Crystal	Symmetry	Theory	Result
C₁₂H₈MnN₂O₄	C2/c	r2SCAN+rVV10	first-neighbor distance r(H–C) 1.08 Å; first-neighbor distance r(C–O) 1.25 Å; first-neighbor distance r(N–C) 1.34 Å; first-neighbor distance r(C–C) 1.39 Å; first-neighbor distance r(Mn–O) 2.11 Å
Ni3B7O13Cl	F-43c	r2SCAN+U	first-neighbor distance r(B–O) 1.43 Å; first-neighbor distance r(Ni–O) 2.01 Å; first-neighbor distance r(Ni–Cl) 3.00 Å
Cu2SnV3(PO4)6	P1	r2SCAN+U	first-neighbor distance r(P–O) 1.50 Å; first-neighbor distance r(V–O) 1.84 Å; first-neighbor distance r(Cu–O) 1.93 Å; first-neighbor distance r(Sn–O) 1.99 Å
orthorhombic Ti₃Bi₄O₁₂	Aea2	r²SCAN	first-neighbor distance r(Ti–O) 1.77 Å; first-neighbor distance r(Bi–O) 2.17 Å
CuNaK₂Cl₅	Cmc2₁	r2SCAN+U+rVV10	first-neighbor distance r(Cu–Cl) 2.29 Å; first-neighbor distance r(Na–Cl) 2.70 Å; first-neighbor distance r(K–Cl) 2.96 Å
C10H17ON	P1	r2SCAN+rVV10	first-neighbor distance r(H–O) 0.97 Å; first-neighbor distance r(C–H) 1.09 Å; first-neighbor distance r(C–N) 1.15 Å; first-neighbor distance r(C–O) 1.43 Å; first-neighbor distance r(C–C) 1.46 Å
LiTaO3	Pnma	r²SCAN	first-neighbor distance r(Ta–O) 1.98 Å; first-neighbor distance r(Li–O) 2.00 Å
ScNiIrSi3	I4/mmm	r²SCAN	first-neighbor distance r(Ni–Si) 2.22 Å; first-neighbor distance r(Ir–Si) 2.38 Å; first-neighbor distance r(Sc–Si) 2.97 Å
GaLiNa₂P₂	Ibam	r²SCAN	first-neighbor distance r(Ga–P) 2.42 Å; first-neighbor distance r(Li–P) 2.57 Å; first-neighbor distance r(Na–P) 2.94 Å
Ba₅Ge₂Br₂	Cmce	r2SCAN+rVV10	first-neighbor distance r(Ba–Ge) 3.25 Å; first-neighbor distance r(Ba–Br) 3.32 Å
Fe₂Sc₂GeSiC	Cm	r²SCAN	first-neighbor distance r(Fe–C) 1.83 Å; first-neighbor distance r(Fe–Si) 2.32 Å; first-neighbor distance r(Sc–C) 2.38 Å; first-neighbor distance r(Fe–Ge) 2.39 Å
Zn₂Rh	Pnma	r²SCAN	first-neighbor distance r(Rh–Zn) 2.57 Å
Sr8MgAu2	C2/m	r²SCAN	first-neighbor distance r(Sr–Au) 3.28 Å; first-neighbor distance r(Sr–Mg) 3.63 Å
Rb2Hg2CdSe4	C2/m	r2SCAN+rVV10	first-neighbor distance r(Hg–Se) 2.62 Å; first-neighbor distance r(Cd–Se) 2.80 Å; first-neighbor distance r(Rb–Se) 3.47 Å
Sc₅Sb₄As	I4/mmm	r²SCAN	first-neighbor distance r(Sc–As) 2.72 Å; first-neighbor distance r(Sc–Sb) 2.88 Å
C₁₇H₁₄FIO₂S	P1̄	r2SCAN+rVV10	first-neighbor distance r(C–H) 1.08 Å; first-neighbor distance r(C–F) 1.35 Å; first-neighbor distance r(C–O) 1.36 Å; first-neighbor distance r(C–C) 1.38 Å; first-neighbor distance r(O–S) 1.50 Å; first-neighbor distance r(C–I) 2.11 Å
Fe₂UP₂	I4/mmm	r²SCAN	first-neighbor distance r(Fe–P) 2.26 Å; first-neighbor distance r(U–Fe) 3.02 Å
Ru₂CoMgC	P4/mmm	r²SCAN	first-neighbor distance r(Co–C) 1.90 Å; first-neighbor distance r(Ru–C) 2.02 Å; first-neighbor distance r(Mg–Ru) 2.77 Å
AlRh₂Sc₃	P4/mmm	r²SCAN	first-neighbor distance r(Sc–Rh) 2.77 Å; first-neighbor distance r(Sc–Al) 2.92 Å
GaPd₂Sc	P6₃/mmc	r²SCAN	first-neighbor distance r(Pd–Ga) 2.58 Å; first-neighbor distance r(Sc–Pd) 2.85 Å
SnGa₂Cl₈	C2/m	r2SCAN+rVV10	first-neighbor distance r(Ga–Cl) 2.14 Å; first-neighbor distance r(Sn–Cl) 2.82 Å
Ba6Lu2Mo3O18	R-3m	r²SCAN	first-neighbor distance r(Mo–O) 1.82 Å; first-neighbor distance r(Lu–O) 2.13 Å; first-neighbor distance r(Ba–O) 2.75 Å
TlVW2O8	P-3m1	r2SCAN+U	first-neighbor distance r(W–O) 1.74 Å; first-neighbor distance r(V–O) 1.99 Å; first-neighbor distance r(Tl–O) 2.98 Å
InMg₂Sr₃	P3̄m1	r²SCAN	first-neighbor distance r(Sr–Mg) 3.50 Å; first-neighbor distance r(Sr–In) 3.51 Å
C₃H₈ClNO₄	P2₁/c	r2SCAN+rVV10	first-neighbor distance r(H–N) 1.03 Å; first-neighbor distance r(C–H) 1.08 Å; first-neighbor distance r(O–Cl) 1.44 Å
Zn₂IrHf	Pmmn	r²SCAN	first-neighbor distance r(Ir–Zn) 2.64 Å; first-neighbor distance r(Hf–Ir) 2.71 Å
In₂MgCa₂	C2/m	r²SCAN	first-neighbor distance r(Mg–In) 2.88 Å; first-neighbor distance r(In–In) 2.90 Å; first-neighbor distance r(Ca–In) 3.29 Å
Tl2InPuCl8	P2/m	r2SCAN+rVV10	first-neighbor distance r(In–Cl) 2.42 Å; first-neighbor distance r(Pu–Cl) 2.68 Å; first-neighbor distance r(Tl–Cl) 3.08 Å
CoPS	Pbca	r²SCAN	first-neighbor distance r(P–S) 2.16 Å; first-neighbor distance r(Co–P) 2.21 Å
MnRaI₄	I4₁/amd	r2SCAN+U+rVV10	first-neighbor distance r(Mn–I) 2.70 Å; first-neighbor distance r(Ra–I) 3.57 Å
Ga₅YLa₄	P4/mmm	r²SCAN	first-neighbor distance r(Y–Ga) 3.08 Å; first-neighbor distance r(La–Ga) 3.25 Å
Sb₂O₅	Cmcm	r²SCAN	first-neighbor distance r(Sb–O) 1.93 Å